First-principles data

- amorphous In-Ga-Zn oxide (In:Ga:Zn = 2:1:3), In atom (neighbours O at 2.06, 2.06, 2.12, 2.19 and 2.34 Å; nearest metal Ga at 2.93 Å; 2.27 Å from the defect) at an O vacancy (charge +1; the missing O was bonded to 2 In, 1 Ga and 1 Zn; nearest metals Ga at 1.8 Å, In at 2.3 Å, In at 2.4 Å, Zn at 2.5 Å and Ga at 3.2 Å): LAK on r2SCAN geometries (remark: not checked against measurements; a learned potential made the glass; it may ionize in a larger cell; the isotropic part lacks core polarization; this form is never the stable one in HSE06) isotropic hyperfine constant A_iso of ¹¹⁵In 299 MHz, principal ¹¹⁵In hyperfine coupling constant of least magnitude 285 MHz, middle eigenvalue of the In-115 hyperfine matrix (ordered by magnitude) 285 MHz, largest-magnitude principal value of the ¹¹⁵In hyperfine tensor 327 MHz
- a-InGaZnO4 cooled at a rate of 3 × 10¹² K/s, In atom (neighbours O at 2.12, 2.12, 2.16, 2.16, 2.18 and 2.57 Å; nearest metal Ga at 2.86 Å; 4.51 Å from the defect) at an O vacancy (charge +1; the missing O was bonded to 1 In, 1 Ga and 2 Zn; nearest metals Ga at 1.9 Å, Zn at 2.0 Å, Zn at 2.3 Å, In at 2.5 Å and Zn at 3.0 Å): DFT-r2SCAN (remark: not checked against measurements; a learned potential made the glass; this method's Ga and In couplings were 30 to 70% too small in two measured radicals; the isotropic part lacks core polarization; this form is never the stable one in HSE06) isotropic hyperfine constant A_iso of ¹¹⁵In 90.4 MHz, principal ¹¹⁵In hyperfine coupling constant of least magnitude 88.9 MHz, middle eigenvalue of the In-115 hyperfine matrix (ordered by magnitude) 89.2 MHz, largest-magnitude principal value of the ¹¹⁵In hyperfine tensor 93.2 MHz
- amorphous InGaZnO_x (In/Ga/Zn molar ratio 2/1/1), In atom (neighbours O at 2.07, 2.09, 2.20, 2.23, 2.26 and 2.30 Å; nearest metal In at 3.17 Å; 2.73 Å from the defect) at interstitial H (charge 0; as H on metal; nearest metals Zn at 1.7 Å, In at 2.5 Å, Ga at 2.6 Å, In at 2.7 Å and In at 2.7 Å): HSE06 on r2SCAN geometries (remark: a learned potential made the glass; this method's Ga and In couplings were 30 to 70% too small in two measured radicals; the isotropic part lacks core polarization; this form is never the stable one in HSE06) isotropic hyperfine constant A_iso of ¹¹⁵In -45.1 MHz, principal ¹¹⁵In hyperfine coupling constant of least magnitude -43.8 MHz, middle eigenvalue of the In-115 hyperfine matrix (ordered by magnitude) -45.4 MHz, largest-magnitude principal value of the ¹¹⁵In hyperfine tensor -46.0 MHz
- amorphous ternary oxide containing indium and zinc in a mole ratio of 1 to 3, In atom (neighbours O at 2.00, 2.07, 2.11, 2.23 and 2.24 Å; nearest metal In at 3.18 Å; 3.2 Å from the defect) at interstitial H (charge 0; as H on metal; nearest metals Zn at 1.7 Å, Zn at 1.8 Å, Zn at 2.8 Å, Zn at 2.9 Å and In at 2.9 Å): HSE06 on r2SCAN geometries (remark: a learned potential made the glass; the structure isn't a minimum in HSE06; this method's Ga and In couplings were 30 to 70% too small in two measured radicals; the isotropic part lacks core polarization; this form is never the stable one in HSE06) isotropic hyperfine constant A_iso of ¹¹⁵In -25.0 MHz, principal ¹¹⁵In hyperfine coupling constant of least magnitude -24.0 MHz, middle eigenvalue of the In-115 hyperfine matrix (ordered by magnitude) -24.7 MHz, largest-magnitude principal value of the ¹¹⁵In hyperfine tensor -26.3 MHz
- amorphous InGaZnO_x (In/Ga/Zn molar ratio 3/1/2), In atom (neighbours O at 2.14, 2.16, 2.18, 2.19, 2.27 and 2.28 Å; nearest metal Zn at 3.24 Å; 4.91 Å from the defect) at an O vacancy (charge +1; the missing O was bonded to 3 In; nearest metals In at 2.1 Å, In at 2.3 Å, In at 3.0 Å, Zn at 3.4 Å and Zn at 3.4 Å): LAK on r2SCAN geometries (remark: not checked against measurements; a learned potential made the glass; it may ionize in a larger cell; the isotropic part lacks core polarization; this form is never the stable one in HSE06) isotropic hyperfine constant A_iso of ¹¹⁵In 85.0 MHz, principal ¹¹⁵In hyperfine coupling constant of least magnitude 83.0 MHz, middle eigenvalue of the In-115 hyperfine matrix (ordered by magnitude) 83.0 MHz, largest-magnitude principal value of the ¹¹⁵In hyperfine tensor 88.0 MHz
- amorphous ternary oxide containing indium and gallium in a mole ratio of 1 to 1, In atom (neighbours O at 2.05, 2.14, 2.39 and 2.49 Å; nearest metal Ga at 3.24 Å; 2.65 Å from the defect) with the most spin in its sphere at an O vacancy holding one H (charge 0; as H on metal; the missing O was bonded to 2 In and 1 Ga; nearest metals Ga at 1.8 Å, In at 2.3 Å, In at 2.6 Å, In at 3.7 Å and In at 3.7 Å): DFT-r2SCAN (remark: not checked against measurements; a learned potential made the glass; it may ionize in a larger cell; this method's Ga and In couplings were 30 to 70% too small in two measured radicals; the isotropic part lacks core polarization; this form is never the stable one in HSE06) isotropic hyperfine constant A_iso of ¹¹⁵In 7311 MHz, principal ¹¹⁵In hyperfine coupling constant of least magnitude 7249 MHz, middle eigenvalue of the In-115 hyperfine matrix (ordered by magnitude) 7251 MHz, largest-magnitude principal value of the ¹¹⁵In hyperfine tensor 7432 MHz
- amorphous In-Ga-Zn oxide (In:Ga:Zn = 1:3:6), In atom (neighbours O at 2.03, 2.18, 2.18, 2.22 and 2.38 Å; nearest metal Zn at 2.97 Å; 2.14 Å from the defect) at an O vacancy (charge +1; the missing O was bonded to 1 In, 1 Ga and 1 Zn; nearest metals Ga at 2.1 Å, In at 2.1 Å, Zn at 2.5 Å, Zn at 3.2 Å and Ga at 3.4 Å): HSE06 on r2SCAN geometries (remark: not checked against measurements; a learned potential made the glass; this method's Ga and In couplings were 30 to 70% too small in two measured radicals; the isotropic part lacks core polarization; this form is never the stable one in HSE06) isotropic hyperfine constant A_iso of ¹¹⁵In 557 MHz, principal ¹¹⁵In hyperfine coupling constant of least magnitude 541 MHz, middle eigenvalue of the In-115 hyperfine matrix (ordered by magnitude) 542 MHz, largest-magnitude principal value of the ¹¹⁵In hyperfine tensor 589 MHz
- amorphous InGaZnO_x (In/Ga/Zn molar ratio 1/1/2), In atom (neighbours O at 2.06, 2.09 and 2.09 Å; nearest metal Zn at 3.05 Å; 1.82 Å from the defect) with the most spin in its sphere at an O vacancy (charge +1; the missing O was bonded to 1 In, 1 Ga and 2 Zn; nearest metals In at 1.8 Å, Zn at 2.4 Å, Zn at 2.4 Å, Ga at 2.7 Å and Zn at 3.4 Å): DFT-r2SCAN (remark: not checked against measurements; a learned potential made the glass; this method's Ga and In couplings were 30 to 70% too small in two measured radicals; the isotropic part lacks core polarization; this form is never the stable one in HSE06) isotropic hyperfine constant A_iso of ¹¹⁵In 4546 MHz, principal ¹¹⁵In hyperfine coupling constant of least magnitude 4438 MHz, middle eigenvalue of the In-115 hyperfine matrix (ordered by magnitude) 4439 MHz, largest-magnitude principal value of the ¹¹⁵In hyperfine tensor 4761 MHz
- amorphous In-Ga-Zn oxide (In:Ga:Zn = 2:1:2), In atom (neighbours O at 2.07, 2.11, 2.21, 2.27, 2.35 and 2.58 Å; nearest metal Zn at 3.04 Å; 5.05 Å from the defect) at an O vacancy holding one H (charge 0; as H on metal; the missing O was bonded to 1 In, 1 Ga and 1 Zn; nearest metals Ga at 1.8 Å, Zn at 1.9 Å, In at 2.7 Å, Zn at 3.0 Å and Zn at 3.3 Å): DFT-r2SCAN (remark: not checked against measurements; a learned potential made the glass; it may ionize in a larger cell; this method's Ga and In couplings were 30 to 70% too small in two measured radicals; the isotropic part lacks core polarization; this form is never the stable one in HSE06) isotropic hyperfine constant A_iso of ¹¹⁵In 99.0 MHz, principal ¹¹⁵In hyperfine coupling constant of least magnitude 97.0 MHz, middle eigenvalue of the In-115 hyperfine matrix (ordered by magnitude) 97.0 MHz, largest-magnitude principal value of the ¹¹⁵In hyperfine tensor 104 MHz
- amorphous ternary oxide containing indium and zinc in a mole ratio of 1 to 5, In atom (neighbours O at 2.13, 2.13, 2.15, 2.17 and 2.18 Å; nearest metal Zn at 2.97 Å; 5.35 Å from the defect) at an O vacancy (charge +1; the missing O was bonded to 4 Zn; nearest metals Zn at 1.9 Å, Zn at 1.9 Å, Zn at 2.0 Å, Zn at 2.1 Å and Zn at 3.5 Å): HSE06 on r2SCAN geometries (remark: not checked against measurements; a learned potential made the glass; it may ionize in a larger cell; this method's Ga and In couplings were 30 to 70% too small in two measured radicals; the isotropic part lacks core polarization; this form is never the stable one in HSE06) isotropic hyperfine constant A_iso of ¹¹⁵In 44.8 MHz, principal ¹¹⁵In hyperfine coupling constant of least magnitude 43.9 MHz, middle eigenvalue of the In-115 hyperfine matrix (ordered by magnitude) 44.0 MHz, largest-magnitude principal value of the ¹¹⁵In hyperfine tensor 46.4 MHz
- amorphous InGaZnO_x (In/Ga/Zn molar ratio 2/3/1), In atom (neighbours O at 2.03, 2.07, 2.07 and 2.13 Å; nearest metal Zn at 3.28 Å; 2.29 Å from the defect) at an O vacancy (charge +1; the missing O was bonded to 3 In; nearest metals In at 1.7 Å, In at 2.2 Å, In at 2.3 Å, Ga at 3.1 Å and Zn at 3.4 Å): LAK on r2SCAN geometries (remark: not checked against measurements; a learned potential made the glass; the isotropic part lacks core polarization; this form is never the stable one in HSE06) isotropic hyperfine constant A_iso of ¹¹⁵In 264 MHz, principal ¹¹⁵In hyperfine coupling constant of least magnitude 250 MHz, middle eigenvalue of the In-115 hyperfine matrix (ordered by magnitude) 252 MHz, largest-magnitude principal value of the ¹¹⁵In hyperfine tensor 289 MHz
- amorphous ternary oxide containing indium and gallium in a mole ratio of 3 to 1, In atom (neighbours O at 2.10, 2.14, 2.16, 2.20, 2.38 and 2.47 Å; nearest metal In at 3.17 Å; 4.55 Å from the defect) at an O vacancy (charge +1; the missing O was bonded to 1 In and 2 Ga; nearest metals Ga at 1.7 Å, In at 2.1 Å, Ga at 2.4 Å, Ga at 2.7 Å and Ga at 3.5 Å): HSE06 on r2SCAN geometries (remark: not checked against measurements; a learned potential made the glass; this method's Ga and In couplings were 30 to 70% too small in two measured radicals; the isotropic part lacks core polarization; this form is never the stable one in HSE06) isotropic hyperfine constant A_iso of ¹¹⁵In 65.8 MHz, principal ¹¹⁵In hyperfine coupling constant of least magnitude 63.1 MHz, middle eigenvalue of the In-115 hyperfine matrix (ordered by magnitude) 63.3 MHz, largest-magnitude principal value of the ¹¹⁵In hyperfine tensor 70.9 MHz
- amorphous InGaZnO_x (In/Ga/Zn molar ratio 1/3/2), In atom (neighbours O at 2.10, 2.19, 2.24, 2.26 and 2.60 Å; nearest metal Ga at 2.99 Å; 2.18 Å from the defect) at an O vacancy holding one H (charge 0; as H on metal; the missing O was bonded to 1 In and 3 Ga; nearest metals Ga at 1.7 Å, In at 2.2 Å, Ga at 2.3 Å, Ga at 2.4 Å and Ga at 3.0 Å): DFT-r2SCAN (remark: not checked against measurements; a learned potential made the glass; this method's Ga and In couplings were 30 to 70% too small in two measured radicals; the isotropic part lacks core polarization; this form is never the stable one in HSE06) isotropic hyperfine constant A_iso of ¹¹⁵In 1574 MHz, principal ¹¹⁵In hyperfine coupling constant of least magnitude 1514 MHz, middle eigenvalue of the In-115 hyperfine matrix (ordered by magnitude) 1518 MHz, largest-magnitude principal value of the ¹¹⁵In hyperfine tensor 1689 MHz
- amorphous In-Ga oxide (In:Ga = 2:1), In atom (neighbours O at 2.06, 2.09, 2.17, 2.17 and 2.46 Å; nearest metal Ga at 3.11 Å; 3.68 Å from the defect) at an O vacancy holding one H (charge 0; as H on metal; the missing O was bonded to 2 In and 1 Ga; nearest metals In at 1.9 Å, In at 2.0 Å, Ga at 2.7 Å, In at 3.4 Å and In at 3.6 Å): DFT-r2SCAN (remark: not checked against measurements; a learned potential made the glass; it may ionize in a larger cell; this method's Ga and In couplings were 30 to 70% too small in two measured radicals; the isotropic part lacks core polarization; this form is never the stable one in HSE06) isotropic hyperfine constant A_iso of ¹¹⁵In 216 MHz, principal ¹¹⁵In hyperfine coupling constant of least magnitude 191 MHz, middle eigenvalue of the In-115 hyperfine matrix (ordered by magnitude) 197 MHz, largest-magnitude principal value of the ¹¹⁵In hyperfine tensor 260 MHz
- amorphous InGaZnO_x (In/Ga/Zn molar ratio 1/1/4), In atom (neighbours O at 2.09, 2.11, 2.18, 2.24 and 2.31 Å; nearest metal Zn at 3.09 Å; 5.22 Å from the defect) at an O vacancy (charge +1; the missing O was bonded to 2 Ga and 2 Zn; nearest metals Ga at 1.8 Å, Ga at 1.9 Å, Zn at 2.5 Å, Zn at 2.7 Å and Zn at 3.3 Å): LAK on r2SCAN geometries (remark: not checked against measurements; a learned potential made the glass; it may ionize in a larger cell; the isotropic part lacks core polarization; this form is never the stable one in HSE06) isotropic hyperfine constant A_iso of ¹¹⁵In 154 MHz, principal ¹¹⁵In hyperfine coupling constant of least magnitude 151 MHz, middle eigenvalue of the In-115 hyperfine matrix (ordered by magnitude) 152 MHz, largest-magnitude principal value of the ¹¹⁵In hyperfine tensor 158 MHz
- amorphous In-Zn oxide (In:Zn = 1:2), In atom (neighbours O at 2.09, 2.10, 2.12, 2.15 and 2.20 Å; nearest metal Zn at 2.87 Å; 2.54 Å from the defect) at interstitial H (charge 0; as H on metal; nearest metals Zn at 2.2 Å, In at 2.5 Å, In at 2.6 Å, In at 2.9 Å and Zn at 3.0 Å): DFT-r2SCAN (remark: a learned potential made the glass; the structure isn't a minimum in HSE06; this method's Ga and In couplings were 30 to 70% too small in two measured radicals; the isotropic part lacks core polarization; this form is never the stable one in HSE06) isotropic hyperfine constant A_iso of ¹¹⁵In -110 MHz, principal ¹¹⁵In hyperfine coupling constant of least magnitude -107 MHz, middle eigenvalue of the In-115 hyperfine matrix (ordered by magnitude) -111 MHz, largest-magnitude principal value of the ¹¹⁵In hyperfine tensor -113 MHz
- amorphous InGaZnO_x (In/Ga/Zn molar ratio 3/1/1), In atom (neighbours O at 2.08, 2.13, 2.14 and 2.15 Å; nearest metal Ga at 3.08 Å; 1.92 Å from the defect) at an O vacancy (charge +1; the missing O was bonded to 4 In; nearest metals In at 1.9 Å, In at 2.1 Å, In at 2.3 Å, In at 2.8 Å and Zn at 3.8 Å): DFT-r2SCAN (remark: not checked against measurements; a learned potential made the glass; the structure isn't a minimum in HSE06; this method's Ga and In couplings were 30 to 70% too small in two measured radicals; the isotropic part lacks core polarization; this form is never the stable one in HSE06) isotropic hyperfine constant A_iso of ¹¹⁵In 878 MHz, principal ¹¹⁵In hyperfine coupling constant of least magnitude 839 MHz, middle eigenvalue of the In-115 hyperfine matrix (ordered by magnitude) 843 MHz, largest-magnitude principal value of the ¹¹⁵In hyperfine tensor 953 MHz
- amorphous In-Ga-Zn oxide (In:Ga:Zn = 4:1:1), In atom (neighbours O at 2.09, 2.10, 2.16, 2.17 and 2.18 Å; nearest metal Zn at 2.94 Å; 3.63 Å from the defect) at interstitial H (charge 0; as H on metal; nearest metals Zn at 1.7 Å, In at 2.5 Å, In at 2.7 Å, Zn at 2.9 Å and In at 3.1 Å): LAK on r2SCAN geometries (remark: a learned potential made the glass; the structure isn't a minimum in HSE06; the isotropic part lacks core polarization; this form is never the stable one in HSE06) isotropic hyperfine constant A_iso of ¹¹⁵In -41.9 MHz, principal ¹¹⁵In hyperfine coupling constant of least magnitude -40.6 MHz, middle eigenvalue of the In-115 hyperfine matrix (ordered by magnitude) -41.6 MHz, largest-magnitude principal value of the ¹¹⁵In hyperfine tensor -43.4 MHz